With r2SCAN, we obtain for H at the asymmetric 70° grain boundary (10 -6 -4 1)/(8 -6 -2 -9) in hcp Ru (lowest arrangement found, 1.99 solute atoms per nm²) (remark: not checked against measurements) an average E_seg per solute atom with respect to the preferred site in bulk Ru, negative if bound of -0.41 eV.